Computed values

Formula, System, Method, Remark, Result
amorphous 1:3:6 indium-gallium-zinc oxide, "Zn atom (neighbours O at 1.89, 2.00 and 2.02 Å; H at 1.65 Å; nearest metal Zn at 2.90 Å; 1.65 Å from the defect) at an O vacancy holding one H (charge +1; as H on metal; the missing O was bonded to 1 In, 1 Ga and 2 Zn; nearest metals Zn at 1.9 Å, Zn at 2.0 Å, Ga at 2.4 Å, In at 2.4 Å and Zn at 2.9 Å)", HSE06 ΔSCF on r2SCAN geometries, "not checked against measurements; a learned potential made the glass; without the cell's charged background, about 0.2 eV higher per unit of positive charge", Zn 2p binding energy relative to the average for zinc in the defect-free film 0.54 eV
amorphous In-Zn oxide (In:Zn = 1:5), metal with a share of the trapped electrons at interstitial H (charge -1; with two electrons trapped on metals), r2SCAN ΔSCF, "not checked against measurements; a learned potential made the glass; without the cell's charged background, about 0.2 eV higher per unit of positive charge; most sites may ionize in a larger cell; some sites include a lasting rearrangement of the glass; most sites are probably less stable than at charge +1", "Zn 2p core-level shift (CLS) averaged over 30 Zn sites and referenced to the mean Zn binding energy in the defect-free film 0.02 eV; min. ΔBE(Zn 2p) (30 Zn sites, vs. mean Zn BE of the defect-free film) -0.41 eV; Zn 2p core-level shift (CLS) from the mean Zn 2p BE of the defect-free film, maximum across the 30 sites that are Zn 0.73 eV; Zn 2p core-level shift (CLS) averaged over the 6 sites with 2 O as bonded neighbours and referenced to the mean Zn binding energy in the defect-free film 0.40 eV; Zn 2p core-level shift (CLS) averaged over the 24 sites with 3 O as bonded neighbours and referenced to the mean Zn binding energy in the defect-free film -0.08 eV"
amorphous GaZnO_x (Ga/Zn = 1/5), "Zn atom (with a share of the trapped electrons; neighbours O at 1.94 and 2.19 Å; nearest metal Zn at 2.51 Å; 3.98 Å from the defect) at interstitial H (charge -1; as a hydroxyl; nearest metals Zn at 2.3 Å, Zn at 2.5 Å, Zn at 2.8 Å, Zn at 3.0 Å and Zn at 3.4 Å)", HSE06 ΔSCF on r2SCAN geometries, "not checked against measurements; a learned potential made the glass; metals trap two of the electrons, and in HSE06 such forms are almost never as stable as charge +1; includes a lasting rearrangement of the glass; without the cell's charged background, about 0.2 eV higher per unit of positive charge", Zn 2p binding energy relative to the average for zinc in the defect-free film 0.20 eV
amorphous 3:1:1 indium-gallium-zinc oxide, metal atom (of those within 4 Å) whose 1s level changes most at interstitial H (charge +1), r2SCAN ΔSCF, "not checked against measurements; a learned potential made the glass; without the cell's charged background, about 0.2 eV higher per unit of positive charge; some sites include a lasting rearrangement of the glass", "Zn 2p core-level shift (CLS) averaged over 6 Zn sites and referenced to the mean Zn binding energy in the defect-free film 0.34 eV; min. ΔBE(Zn 2p) (6 Zn sites, vs. mean Zn BE of the defect-free film) 0.24 eV; Zn 2p core-level shift (CLS) from the mean Zn 2p BE of the defect-free film, maximum across the 6 sites that are Zn 0.49 eV"
amorphous In-Ga-Zn oxide (In:Ga:Zn = 5:1:6), "Zn atom (neighbours O at 1.94, 2.00 and 2.01 Å; H at 1.73 Å; nearest metal Zn at 2.99 Å; 1.73 Å from the defect) at an O vacancy holding two H (charge 0; as two H on metals; the missing O was bonded to 4 Zn; nearest metals Zn at 1.9 Å, Zn at 1.9 Å, Zn at 1.9 Å, Zn at 2.2 Å and Ga at 3.5 Å)", HSE06 ΔSCF on r2SCAN geometries, not checked against measurements; a learned potential made the glass, Zn 2p binding energy relative to the average for zinc in the defect-free film 0.26 eV
amorphous InZnO_x (In/Zn = 1/3), "Zn atom (neighbours O at 1.92, 2.02 and 2.03 Å; H at 1.64 Å; nearest metal Zn at 2.74 Å; 1.64 Å from the defect) at interstitial H (charge -1; as H on metal; nearest metals Zn at 1.6 Å, Zn at 1.7 Å, Zn at 2.7 Å, In at 2.9 Å and Zn at 3.2 Å)", r2SCAN ΔSCF, "not checked against measurements; a learned potential made the glass; usually not the lowest form at this charge; includes a lasting rearrangement of the glass; without the cell's charged background, about 0.2 eV higher per unit of positive charge", Zn 2p binding energy relative to the average for zinc in the defect-free film 0.14 eV
non-crystalline HfO₂ layer over a non-crystalline InGaZn₄O₇ underlayer, Zn atom (bonded to 3 O at 1.94 to 2.10 Å and 1 Zn at 2.61 Å; 1.7 Å from the defect's centre; 2.6 Å into the amorphous InGaZn4O7 from the interface) at an O vacancy (charge 0; 2.7 Å into the amorphous InGaZn4O7 from the interface) in a stack, HSE06 ΔSCF, atoms' shifts narrowly missed their lab check; one small model of the interface, defect-induced shift in the Zn 2p binding energy of the same atom 0.12 eV
amorphous 2:1:3 indium-gallium-zinc oxide, "Zn atom (neighbours O at 1.91, 1.92, 2.11 and 2.13 Å; nearest metal Ga at 2.88 Å; 3.93 Å from the defect) at an O vacancy (charge +2; the missing O was bonded to 1 In, 1 Ga and 2 Zn; nearest metals Zn at 2.2 Å, Ga at 2.3 Å, Zn at 2.4 Å, In at 2.6 Å and Zn at 3.4 Å)", LAK ΔSCF on r2SCAN geometries, "not checked against measurements; a learned potential made the glass; without the cell's charged background, about 0.2 eV higher per unit of positive charge", Zn 2p binding energy relative to the average for zinc in the defect-free film 0.11 eV
amorphous In-Zn oxide (In:Zn = 1:2), metal atom (of those within 4 Å) whose 1s level changes most at an O vacancy (charge +2), HSE06 ΔSCF on r2SCAN geometries, "not checked against measurements; a learned potential made the glass; without the cell's charged background, about 0.2 eV higher per unit of positive charge; some sites include a lasting rearrangement of the glass", "Zn 2p core-level shift (CLS) averaged over 22 Zn sites and referenced to the mean Zn binding energy in the defect-free film 0.72 eV; min. ΔBE(Zn 2p) (22 Zn sites, vs. mean Zn BE of the defect-free film) -0.20 eV; Zn 2p core-level shift (CLS) from the mean Zn 2p BE of the defect-free film, maximum across the 22 sites that are Zn 1.41 eV; Zn 2p core-level shift (CLS) averaged over the 15 sites with 3 O as bonded neighbours and referenced to the mean Zn binding energy in the defect-free film 0.91 eV; Zn 2p core-level shift (CLS) averaged over the 7 sites with 4 O as bonded neighbours and referenced to the mean Zn binding energy in the defect-free film 0.31 eV"